Calculated properties

## iron(III) niobate (No. 65), N_O (next to 2 Fe and 1 Nb), under +2% of biaxial strain in the (001) plane ({001} on the underlying tetragonal axes), 1 in 16
DFT (PBEsol) results
remark: not the ground state
substitution energy: 3.47 eV

## manganese telluride (No. 164), under -3% of biaxial strain in the (0001) plane
DFT (PBEsol) results
average DOS within approximately ±0.4 eV of the Fermi level: 0.207 states/eV per atom
maximum local spin moment: 4.018 μB
expt.: unstrained MnTe (NiAs type, P63/mmc): ordered moment 5 μB (for Mn)

## ZrSnS2Se2 (No. 156), Br_S (next to 3 Sn), 1 in 8
PET-OMat-S+D3(BJ) (machine-learned potential) results
substitution energy: -0.28 eV

## 4H-Ge (P63/mmc), (0001) surface, 13.4 Å film, hydrogen-capped
MS2 results
conduction band minimum below the vacuum level: 4.18 eV